First-principles data

r2SCAN predicts that cotunnite-type CaH₂ (space group No. 62) has an elastic Debye temperature of 611.6 K.